Simulation summary

* α-cristobalite SiO2(101) with 4.9 single silanols per nm², C atom (in C3H7O2Si; bonded to H and 2 O) of the adsorbed product of the step O-SiMe2(NMe2)* + HCOOH → O-SiMe2(O2CH)* + HNMe2 (earlier: SiMe2(NMe2)2 binds at O-H and loses NMe2 as HNMe2), coverage 0.61 per nm²: PBEsol ΔSCF on r2SCAN+rVV10 geometries (remark: not checked against measurements; the product may have lower forms; less sure, as electrons probably drifted into a level that the hole pulls down) core-level C 1s binding-energy shift (relative to C bonded to H and 2 O in gaseous HCOOH) -0.28 eV
* 4H-SiC/SiO2 heterostructure formed on the polar faces, C atom (bonded to 1 C at 1.67 Å and 3 Si at 1.93 to 1.94 Å; bonded to the added C; 5.9 Å into the 4H-SiC from the interface at the C face (000-1) of 4H-SiC) at C on Si's site (charge 0; 6.4 Å into the 4H-SiC from the interface at the C face (000-1) of 4H-SiC) in a stack: HSE06 ΔSCF (remark: atoms' shifts narrowly missed their lab check; one small model of the interface) core-level C 1s binding-energy shift (relative to the mean line inside the 4H-SiC without the defect) 0.69 eV
* pristine Mo(110), C atom (in C4F4; bonded to 2 F and C, and to Mo of the surface) of reacted hexafluorobutadiene (split into C4F4 (on Mo) and 2 × F (on Mo)), at a coverage of 0.89/nm²: r2SCAN ΔSCF on r2SCAN+rVV10 geometries (remark: not checked against measurements; other products may be lower) core-level C 1s binding-energy shift (relative to C bonded to 2 F and C in gaseous C4F6, after adding the adsorbate-free surface's work function) -4.33 eV, initial-state part of the C 1s shift (relative to C bonded to 2 F and C in gaseous C4F6, after adding the adsorbate-free surface's work function) -1.18 eV, final-state (screening) part of the C 1s shift (relative to C bonded to 2 F and C in gaseous C4F6, after adding the adsorbate-free surface's work function) -3.15 eV
* pristine Ru(0001), C atom (in CH2O; bonded to 2 H and O, and to Ru of the surface) of the adsorbed product of the step OMe* → H2C=O* + H* (earlier: OMe is adsorbed alone), at a coverage of 0.99/nm²: r2SCAN ΔSCF on r2SCAN+rVV10 geometries (remark: not checked against measurements; the product may have lower forms) core-level C 1s binding-energy shift (relative to C bonded to 3 H and O in gaseous MeOH, after adding the adsorbate-free surface's work function) -3.19 eV, initial-state part of the C 1s shift (relative to C bonded to 3 H and O in gaseous MeOH, after adding the adsorbate-free surface's work function) 0.99 eV, final-state (screening) part of the C 1s shift (relative to C bonded to 3 H and O in gaseous MeOH, after adding the adsorbate-free surface's work function) -4.18 eV
* bare NiSi(010), in the setting Pnma, whose b is the shortest axis, C atom (bonded to 3 H and S) of intact adsorbed MeSH, coverage 0.89 per nm²: RPBE ΔSCF on r2SCAN+rVV10 geometries (remark: not checked against measurements; the thin slab distorts; the surface is metastable, as it has a lower form; at best metastable, as a reacted form is lower) core-level C 1s binding-energy shift (relative to C bonded to 3 H and S in gaseous MeSH, after adding the adsorbate-free surface's work function) -1.58 eV
* β-Si3N4 (0001) with surface densities of 6.0 nm⁻² for NH2 and 6.0 nm⁻² for NH, C atom (in C6H23HfN6Ti; bonded to 3 H and N; one of 6 alike) of the adsorbed product of the step Hf-N-H* + Ti(NMe2)4 → Hf-N-Ti(NMe2)3* + HNMe2 (earlier: HfCl4 binds at N-H and loses Cl as HCl, then NH3 replaces the grafted group's Cl with NH2, releasing HCl (three times)), at a coverage of 0.67/nm²: r2SCAN ΔSCF on r2SCAN+rVV10 geometries (remark: not checked against measurements; the product may have lower forms) core-level C 1s binding-energy shift (relative to C bonded to 3 H and N in gaseous Ti(NMe2)4) -1.89 eV, initial-state part of the C 1s shift (relative to C bonded to 3 H and N in gaseous Ti(NMe2)4) -0.99 eV, final-state (screening) part of the C 1s shift (relative to C bonded to 3 H and N in gaseous Ti(NMe2)4) -0.90 eV
* hydroxylated monoclinic HfO2(-111), with 2.3 terminal OH and 2.3 bridging OH per nm², C atom (in C9H24HfN3; bonded to 3 H and N; one of 3 alike) of the adsorbed product of the step O-H* + Hf(NEtMe)4 → O-Hf(NEtMe)3* + HNEtMe, coverage 0.76 per nm²: r2SCAN ΔSCF on r2SCAN+rVV10 geometries (remark: not checked against measurements; the product may have lower forms) core-level C 1s binding-energy shift (relative to C bonded to 3 H and N in gaseous Hf(NEtMe)4) -0.06 eV, initial-state part of the C 1s shift (relative to C bonded to 3 H and N in gaseous Hf(NEtMe)4) 0.67 eV, final-state (screening) part of the C 1s shift (relative to C bonded to 3 H and N in gaseous Hf(NEtMe)4) -0.73 eV
* pristine NiAl (110) facet, C atom (in CO; bonded to O, and to Ni of the surface) of reacted Cr(CO)6 (split into C5CrO5 (on Al and Ni) and CO (on Ni)), at a coverage of 1.08/nm²: PBEsol ΔSCF on r2SCAN+rVV10 geometries (remark: not checked against measurements; other products may be lower) core-level C 1s binding-energy shift (relative to C bonded to O and Cr in gaseous Cr(CO)6, after adding the adsorbate-free surface's work function) -2.57 eV
* bare C54-TiSi2(001), C atom (bonded to H, 2 C and Pt, and to Ti of the surface) of intact adsorbed Pt(MeCp)Me3, coverage 0.64 per nm²: PBEsol ΔSCF on r2SCAN+rVV10 geometries (remark: not checked against measurements; the thin slab distorts; the surface is metastable, as it has a lower form; partly dissociated, with a bond stretched by over 18%; at best metastable, as a reacted form is lower) core-level C 1s binding-energy shift (relative to C bonded to H, 2 C and Pt in gaseous Pt(MeCp)Me3, 1.43, 1.43 and 2.33 Å from its heavy neighbours, after adding the adsorbate-free surface's work function) -1.68 eV
* hydroxylated (0001) surface of α-Al2O3 with a bridging OH density of 15.3 nm⁻², C atom (in C12H27HfO3; bonded to 3 H and C; one of 9 alike) of the adsorbed product of the step O-H* + Hf(OtBu)4 → O-Hf(OtBu)3* + tBuOH, at a coverage of 0.73/nm²: r2SCAN ΔSCF on r2SCAN+rVV10 geometries (remark: not checked against measurements; the product may have lower forms) core-level C 1s binding-energy shift (relative to C bonded to 3 H and C in gaseous Hf(OtBu)4) -1.33 eV, initial-state part of the C 1s shift (relative to C bonded to 3 H and C in gaseous Hf(OtBu)4) -0.52 eV, final-state (screening) part of the C 1s shift (relative to C bonded to 3 H and C in gaseous Hf(OtBu)4) -0.81 eV
* (10-10) surface of AlN with one NH2 group bound to each outermost aluminum atom and one hydrogen atom to each outermost nitrogen atom, C atom (in C6H18HfN3; bonded to 3 H and N; one of 6 alike) of the adsorbed product of the step N-H* + Hf(NMe2)4 → N-Hf(NMe2)3* + HNMe2, at a coverage of 1.08/nm²: PBEsol ΔSCF on r2SCAN+rVV10 geometries (remark: not checked against measurements; the product may have lower forms) core-level C 1s binding-energy shift (relative to C bonded to 3 H and N in gaseous Hf(NMe2)4) -1.58 eV
* β-Ga2O3 (C2/m), (C_O + Ge_Ga) complex, charge +1, on the O site with 3 Ga at 1.84 to 1.94 Å and the Ga site with 4 O at 1.84 to 1.87 Å, atom: C with 1 O at 1.58 Å, 1 Ge at 1.91 Å and 2 Ga at 1.96 to 2.00 Å, part of the defect: HSE06 ΔSCF on r2SCAN geometries (remark: such values missed their lab check) core-level C 1s binding-energy shift (relative to interstitial C at charge +4) -7.71 eV